According to r²SCAN, Ni2Au3CuSn6 [P-31m] has a volume of 19.8 Å³/atom. According to HSE06, monoclinic InAl2B2As5 [Cm, no. 8] has a volume of 19.7 Å³/atom. According to vdW-DF2, orthorhombic LaY3PtCu3 [Pmm2, no. 25] has a volume of 23.9 Å³/atom. At the PBEsol level, orthorhombic RbKZnGe [Amm2, no. 38] shows a volume of 32.0 Å³/atom. According to r²SCAN+SOC, BaCu2In [R-3m] has a volume of 25.1 Å³/atom. At the PBEsol level, monoclinic Cd8S6TeSe [Pm, no. 6] shows a volume of 26.1 Å³/atom. At the MACE-MPA-0 (machine-learned potential) level, hexagonal Cu6InSn [P-6m2, no. 187] shows a volume of 14.4 Å³/atom. At the r²SCAN level, orthorhombic IrRh2In3 [Cmmm, no. 65] shows a volume of 16.5 Å³/atom. At the EAM (force field) level, orthorhombic Zr2Pd2Au [Cmcm, no. 63] shows a volume of 19.2 Å³/atom. According to PET-OMat-S (machine-learned potential), hexagonal CaPd4Ga6 [P-6m2, no. 187] has a volume of 17.6 Å³/atom. At the OFR2 level, rhombohedral ordered Ta0.5Nb0.5 [R-3m, no. 166] shows a volume of 18.2 Å³/atom. According to PET-OMAD-S (machine-learned potential), tetragonal YAgCu [I4mm, no. 107] has a volume of 18.8 Å³/atom.